First-principles data

* β-Cu4Ti, (100) surface plane, film 8.9 angstroms in thickness: PBEsol surface energy γ 2.00 J m⁻²
* MoNb2Hf [P4/mmm], (110) surface plane, film 9.1 angstroms in thickness: PET-MAD-S 1.6 (machine-learned potential) surface energy γ 2.32 J m⁻²
* BeO [P63/m], (0001) surface, 5.5 Å film: PBEsol surface energy γ 1.29 J m⁻²
* Pt3Rh5 [P4/mmm], (110) surface plane, film 5.7 angstroms in thickness: PET-OMAD-S (machine-learned potential) surface energy γ 2.40 J m⁻²
* GaAlAsSb [Cm], (010) surface, 5.3 Å film: PBEsol surface energy γ 0.29 J m⁻²
* Hf4C3 [R-3m], (11-20) surface, 8.2 Å film: r2SCAN surface energy γ 3.15 J m⁻²
* Ag2GeSTe2 [Cmc2_1], (100) surface plane, film 19.5 angstroms in thickness: HSE06 surface energy γ 0.07 J m⁻²
* BaSnS3 [Pnma], (010) surface, 3.9 Å film: PBEsol surface energy γ 0.27 J m⁻²
* ZnYSbO [P4/nmm], (100) surface plane, film 6.1 angstroms in thickness: BEEF-vdW (remark: doubtful: it includes the strain energy of another functional's geometry) surface energy γ 0.78 J m⁻²
* GaFe8 [I4/mmm], (110) surface plane, film 11.9 angstroms in thickness: BEEF-vdW (remark: doubtful: it includes the strain energy of another functional's geometry) surface energy γ 2.57 J m⁻²
* GaTi3N [P4/mbm], (100) surface plane, film 11.3 angstroms in thickness: HSE06 (remark: doubtful: it includes the strain energy of another functional's geometry) surface energy γ 2.23 J m⁻²
* CrFeCo2 [I-4m2], (100) surface, 3.5 Å film: MEAM (force field) surface energy γ 2.00 J m⁻²